First-principles data

r²SCAN run on GdBaCl5 (space group C2/c) finished: ρ = 4.28 g/cm^3, decomposition energy (negative if stable) = 1 meV/atom, cohesive energy E_c = 4.56 eV/atom
HSE run on B1 lead selenide finished: calculated band gap = 0.72 eV [measured: band gap 0.27 eV (cubic, 300 K)]